| Compound | Space group | System | Functional | Remark | Result |
|---|---|---|---|---|---|
| In-Ga-Zn oxide (amorphous, 1:1:4 metal atomic ratio) | - | O atom (bonded to 2 Ga and 2 Zn; 3.13 Å from the defect) at an O vacancy (charge +2; the missing O was bonded to 1 In, 1 Ga and 2 Zn; nearest metals Zn at 1.7 Å, Zn at 2.1 Å, Ga at 2.3 Å, In at 2.7 Å and Zn at 3.1 Å) | HSE06 on r2SCAN geometries | such values missed their lab check; a learned potential made the glass | ¹⁷O quadrupole coupling constant (C_Q) -2.08 MHz |
| the reaction Ta(CH2)(CH3)2Cl2* → Ta(CH3)2Cl2* + CH2* on Al-terminated Al3Ta(110) | - | - | optB88-vdW//rev-vdW-DF2 | this method puts whole depositions too far uphill | ΔE$_{rxn}$ (species adsorbed separately) -0.56 eV |
| gas-phase dissociative ionization e⁻ + Ru(C4H6)(CO)2 → Ru(CO)2 + 1,3-C4H6⁺ + 2 e⁻ | - | ligand: butadiene | ωB97M-V//ωB97X-D3(BJ) | not checked against measurements | thermodynamic threshold (T = 0 K) 11.44 eV |
| gaseous Si(NEt2)4 | - | - | PBE0-D3(BJ) | - | electric dipole moment 0.00 D; highest occupied molecular orbital (HOMO) energy -5.80 eV; calculated HOMO–LUMO gap 5.64 eV; ZPVE 1474.0 kJ mol⁻¹; molar entropy under standard conditions of pressure, 298 K 733 J/(mol K); harmonic wavenumber of the most intense infrared absorption 3123 cm⁻¹ |
| Cd_Sn defect in a free-standing 1T-SnS$_2$ monolayer | - | - | dielectric-dependent range-separated hybrid r2SCAN | such values missed their lab check | (1+/0) defect level above the top of the valence band 1.31 eV; (1+/0) defect level below the bottom of the conduction band 2.28 eV; vacuum-aligned ε(+1/0) -6.72 eV; (0/2-) defect level above the top of the valence band 2.26 eV; (0/2-) defect level below the bottom of the conduction band 1.33 eV; vacuum-aligned ε(0/-2) -5.77 eV |
| conversion of cyclo[CH(SiCl$_2$)CHCHCHCH]* to cyclo[CH(SiCl)CHCHCHCH]* + Cl* over PtSi(011) (Si-terminated, axes chosen so that b < a < c) | - | - | optB88-vdW//rev-vdW-DF2 | not checked against measurements | ΔE$_{rxn}$ (species adsorbed separately) -0.17 eV |
| clean Si$_{0.5}$Ge$_{0.5}$(001)-(2×1), coherently strained to the Si lattice constant (−2.0%) | - | reaction PH3(g) → PH2* + H* (dissociative adsorption) at the two atoms of one dimer (bare Ge and bare Ge), 2.36 nm² cell | r2SCAN+rVV10 | one random arrangement of the alloy | d(P–Ge) at the TS (bond formed) 2.35 Å; d(H–Ge) at the TS (bond formed) 1.93 Å; d(P–H) at the TS (bond cleaved) 1.65 Å; lower bound on the imaginary vibrational wavenumber of the transition state 901 cm⁻¹ |
| amorphous Na2Si2O5 | - | reaction Na-O + H2O → Na-OH + H-O of one molecule with one Na-O bond, at one 2.33 Å bond picked as typical, with the attacked Na bonded to 5 O, and the leaving O to 1 Si and 3 Na at angles of 94°, 101° and 113° to the bond | PBE0-D3(BJ) on r2SCAN+rVV10 geometries | not checked against measurements; a learned potential made the glass; other bonds change too; the search is unsure in glasses with a metal | energy of the molecular precursor state relative to the gas-phase molecule plus the empty glass -0.81 eV |
| Re | P63/mmc | Ga on Re's site at the I2 stacking fault on (0001) | r2SCAN | this method missed its lab check; the reference site may not be converged | Δγ per 1% of sites (dilute random solution estimate) 13.7 mJ/m² |
| N6 Ta5 | P6$_3$/mcm | r2SCAN structure | HSE06 | - | Fermi velocity averaged over the Fermi surface 3.98 ×10⁵ m/s |
| amorphous Si$_3$N$_4$ with 4.3 NH$_2$ and 4.3 NH per 100 Å² of surface | - | tricarbonyl(trimethylenemethane)ruthenium adsorbed on a full inhibitor layer of acetic acid (bound by AcOH + NH2* → C2H3O2* + NH3; 4.3 per nm²), less one molecule per cell,, 1.16 nm² cell | transition-state theory on r2SCAN+rVV10 | not checked against measurements; one patch of a glass that a learned potential made; the slab has a lower form; with estimated vibrations | Arrhenius E$_{des}$ for intact molecular desorption at 250 °C 0.58 eV; log10 of the pre-exponential factor for molecular desorption in s⁻¹ at 250 °C 17.6; log10 k$_{des}$ (k$_{des}$ in s⁻¹) for desorption of the intact molecule at 150 °C 10.6; log10 k$_{des}$ (k$_{des}$ in s⁻¹) for desorption of the intact molecule at 250 °C 11.9; log10 k$_{des}$ (k$_{des}$ in s⁻¹) for desorption of the intact molecule at 350 °C 12.8 |
| amorphous InGaZnO4 | - | In atom (bonded to 5 O at 2.04 to 2.38 Å), defect-free, quenched sample 8 | r2SCAN | such values missed their lab check, which had only other elements; a learned potential made the glass | nuclear quadrupole interaction constant C_Q(¹¹⁵In) -294 MHz; asymmetry parameter η of the electric field gradient tensor 0.36 |